Calculated properties

At the DFT-LDA level, the (010) surface of Ga3Al2NP4 (space group Cm) (7.5 Å film) shows an electron affinity (EA) of 4.27 eV.

According to WC, a (001)-oriented slab of Ba4PbAt4 (ca. 11 Å thick, in the ordered crystal's own setting, outermost At sites occupied by Br) has an electron affinity (EA) of 2.41 eV.

At the HSE06 hybrid DFT level, the BeZnS2 (010) surface (space group Pmc21) (18.8 Å thick film) shows an electron affinity (EA) of 2.35 eV.

At the HSE06 hybrid DFT level, the (001) surface of AuInTe2 (space group I-42m) (13.8 Å film) shows an electron affinity (EA) of 3.98 eV.

According to r2SCAN meta-GGA, a V_Se^0 center (site 1 of 2) in a sheet of Mo2SSe2Te (calculated in a cell of 36 atoms) (remark: doubtful) has an electron affinity (EA) of 3.92 eV.

According to DFT (PBEsol), the ordered Sc0.5Ga0.5N (010) surface (space group C2/m) (7.7 Å thick film) (remark: doubtful: the cell's symmetry or starting geometry may have kept it from a lower structure) has an electron affinity (EA) of 3.77 eV.

According to HSE06 hybrid DFT, the (110) surface of TiVO4 (space group C2221) (4.6 Å film) has an electron affinity (EA) of 4.95 eV.

At the PBEsol+D3(BJ) level, an atomically thin sheet of LiO2Cl (space group P42/ncm) (3-layer) shows an electron affinity (EA) of 1.24 eV.

At the HSE06 hybrid DFT level, the (110) surface of rutile VO2 (space group P42/mnm) (12.8 Å film) (remark: doubtful) shows an electron affinity (EA) of 6.39 eV.

According to r2SCAN meta-GGA, the (11-20) surface of Sr2AsCl (space group R-3m) (8.9 Å film) has an electron affinity (EA) of 2.29 eV.

At the DFT (PBEsol) level, S substituting for Br (next to 3 Pb) in a sheet of CaPb2Br6 (1 in 18) shows an electron affinity (EA) of 6.38 eV.

At the HSEsol level, the lithium aluminum selenide (110) surface (space group I-42d) (6.2 Å thick film) shows an electron affinity (EA) of 3.33 eV.

According to HSEsol, the Rb2RuCl5Br (100) surface (space group I4mm) (7.0 Å thick film) has an electron affinity (EA) of 5.39 eV.

At the r2SCAN meta-GGA level, the (100) surface of Rb2AgPS4 (space group P-1) (11.5 Å film) shows an electron affinity (EA) of 1.52 eV.

At the optPBE-vdW level, the Y2MnAsO8 (100) surface (space group I-4m2) (3.5 Å thick film) shows an electron affinity (EA) of 4.65 eV.

At the DFT (PBEsol) level, the TlAsTe2 (11-20) surface (space group R3m) (10.4 Å thick film) shows an electron affinity (EA) of 3.93 eV.

At the r2SCAN meta-GGA level, a (100)-oriented slab of YAl3O6 (ca. 10 Å thick, in the ordered crystal's own setting, outermost Al sites occupied by Lu) shows an electron affinity (EA) of 1.17 eV.

At the N12 level, the La2Zr2O5Te2 (101) surface (space group I4/mmm) (12.2 Å thick film) shows an electron affinity (EA) of 2.25 eV.

At the r2SCAN+rVV10+SOC level, the (010) surface of Mg5CdS6 (space group C2/m) (5.5 Å film) shows an electron affinity (EA) of 3.78 eV.

According to DFT-LDA, an atomically thin sheet of HgNO3I (space group Pnma) (2-layer) has an electron affinity (EA) of 4.42 eV.

According to r2SCAN+D3(BJ), an atomically thin sheet of ordered Sb2S0.5Te2.5 (space group C2/m) (1-layer) has an electron affinity (EA) of 4.21 eV.

At the HSE06 hybrid DFT level, an atomically thin sheet of TiGeTe4 shows an electron affinity (EA) of 3.93 eV.

At the DFT (PBEsol) level, the orthorhombic lead chloride (001) surface (19.9 Å thick film) shows an electron affinity (EA) of 4.27 eV.

According to HLE17, the InAl2Sb3 (010) surface (space group Cc) (20.0 Å thick film) has an electron affinity (EA) of 4.56 eV.